{"compound": "Sr4SO3", "space_group": "P-43m", "method": "MACE-MPA-0 (machine-learned potential)", "lowest ω_opt(Γ) (< 0 if imaginary) [cm⁻¹]": 81.14}
{"compound": "Au2AlInS4", "space_group": "No. 17", "method": "PET-MAD-S 1.6 (machine-learned potential)", "lowest ω_opt(Γ) (< 0 if imaginary) [cm⁻¹]": -41.37}
{"compound": "Ge5C3", "space_group": "No. 115", "method": "GFN1-xTB (tight binding)", "lowest ω_opt(Γ) (< 0 if imaginary) [cm⁻¹]": -848.4}
{"compound": "AlB2-type CrB2", "space_group": "No. 191", "system": "(0001) biaxial strain, ε = -1.5%", "method": "DFT (PBEsol)", "lowest ω_opt(Γ) (< 0 if imaginary) [cm⁻¹]": 425.4}
{"compound": "Pd5RhCo10", "space_group": "No. 21", "method": "PET-OMat-S (machine-learned potential)", "lowest ω_opt(Γ) (< 0 if imaginary) [cm⁻¹]": 60.21}
{"compound": "CaLuSeS", "space_group": "No. 99", "method": "SevenNet-0 (machine-learned potential)", "lowest ω_opt(Γ) (< 0 if imaginary) [cm⁻¹]": 45.02}
{"compound": "Sc4RhAu2Ga", "space_group": "No. 166", "method": "MACE-MPA-0 (machine-learned potential)", "lowest ω_opt(Γ) (< 0 if imaginary) [cm⁻¹]": 43.49}
{"compound": "In2Al4As3Sb3", "space_group": "No. 156", "method": "vdW-DF2", "lowest ω_opt(Γ) (< 0 if imaginary) [cm⁻¹]": 29.18}
{"compound": "In2Al3PAs4", "space_group": "No. 44", "system": "(001) biaxial strain, ε = +1%", "method": "DFT (PBEsol)", "lowest ω_opt(Γ) (< 0 if imaginary) [cm⁻¹]": 48.25}
{"compound": "MoTeSe", "space_group": "No. 31", "method": "DFT-LDA", "lowest ω_opt(Γ) (< 0 if imaginary) [cm⁻¹]": 105.5}
{"compound": "HfZrO2Se2", "space_group": "No. 25", "system": "P = 2 GPa", "method": "DFT (PBEsol)", "lowest ω_opt(Γ) (< 0 if imaginary) [cm⁻¹]": 28.10}
{"compound": "CdIn2GeSb4", "space_group": "No. 121", "method": "MACE-MPA-0 (machine-learned potential)", "lowest ω_opt(Γ) (< 0 if imaginary) [cm⁻¹]": 34.12}
{"compound": "Ti2W3Sn", "space_group": "No. 65", "method": "PET-OMat-S (machine-learned potential)", "lowest ω_opt(Γ) (< 0 if imaginary) [cm⁻¹]": -59.83}
{"compound": "TaNb2VN4", "space_group": "Pmm2", "system": "at 9 GPa", "method": "DFT (PBEsol)", "lowest ω_opt(Γ) (< 0 if imaginary) [cm⁻¹]": 191.0}
{"compound": "Zr4C", "space_group": "No. 221", "method": "DFT (PBEsol)", "lowest ω_opt(Γ) (< 0 if imaginary) [cm⁻¹]": 142.4}
{"compound": "Rh4As4Te3Se", "space_group": "No. 146", "method": "MACE-MPA-0 (machine-learned potential)", "lowest ω_opt(Γ) (< 0 if imaginary) [cm⁻¹]": 93.43}
{"compound": "TaCu5", "space_group": "P-62m", "method": "PET-OMat-S (machine-learned potential)", "lowest ω_opt(Γ) (< 0 if imaginary) [cm⁻¹]": 98.88}
{"compound": "KInSe2", "space_group": "No. 166", "method": "DFT (PBEsol)", "lowest ω_opt(Γ) (< 0 if imaginary) [cm⁻¹]": 89.88}
{"compound": "wurtzite ZnS", "space_group": "No. 186", "system": "(11-20) biaxial strain, ε = -1.5%", "method": "CHGNet 0.3.0 (machine-learned potential)", "lowest ω_opt(Γ) (< 0 if imaginary) [cm⁻¹]": 86.08}
{"compound": "Co2Ni2Cu3", "space_group": "Imm2", "method": "DFT (PBEsol)", "lowest ω_opt(Γ) (< 0 if imaginary) [cm⁻¹]": 78.83}
{"compound": "Nb3W2", "space_group": "No. 139", "method": "HSE06 hybrid DFT", "lowest ω_opt(Γ) (< 0 if imaginary) [cm⁻¹]": 76.89}
{"compound": "Co2AlInO8", "space_group": "P-1", "method": "PET-OMat-S (machine-learned potential)", "lowest ω_opt(Γ) (< 0 if imaginary) [cm⁻¹]": 115.6}
{"compound": "InMoIr2", "space_group": "No. 123", "method": "DFT (PBEsol)", "lowest ω_opt(Γ) (< 0 if imaginary) [cm⁻¹]": 101.4}
{"compound": "Cd2Zn4Se3S3", "space_group": "P1", "method": "PET-OMAD-S (machine-learned potential)", "lowest ω_opt(Γ) (< 0 if imaginary) [cm⁻¹]": 47.10}
{"compound": "Hf3ZrN2Te2", "space_group": "No. 156", "method": "MACE-MPA-0 (machine-learned potential)", "lowest ω_opt(Γ) (< 0 if imaginary) [cm⁻¹]": 61.04}
{"compound": "Ba4Au2SbP", "space_group": "No. 10", "method": "r2SCAN meta-GGA", "lowest ω_opt(Γ) (< 0 if imaginary) [cm⁻¹]": 16.19}
{"compound": "Na2AlH5", "space_group": "P4/mmm", "method": "N12", "lowest ω_opt(Γ) (< 0 if imaginary) [cm⁻¹]": -443.7, "average ε∞": 2.999, "orientationally averaged refractive index in the long-wavelength limit": 1.732}
{"compound": "HfV3O6", "space_group": "No. 148", "method": "PET-OMat-S (machine-learned potential)", "lowest ω_opt(Γ) (< 0 if imaginary) [cm⁻¹]": 108.7}
{"compound": "ZnSiO3", "space_group": "No. 155", "method": "SevenNet-l3i5 (machine-learned potential)", "lowest ω_opt(Γ) (< 0 if imaginary) [cm⁻¹]": 70.87}
{"compound": "C8H5NiS5", "space_group": "No. 4", "system": "P = 3 GPa", "method": "r2SCAN+D3(BJ)", "lowest ω_opt(Γ) (< 0 if imaginary) [cm⁻¹]": 31.19}
{"compound": "PbMgLa2O5", "space_group": "No. 71", "method": "DFT (PBEsol)", "lowest ω_opt(Γ) (< 0 if imaginary) [cm⁻¹]": -110.6}
{"compound": "Ga5Al2As4Bi3", "space_group": "No. 160", "method": "PET-OMAD-S (machine-learned potential)", "lowest ω_opt(Γ) (< 0 if imaginary) [cm⁻¹]": 22.17}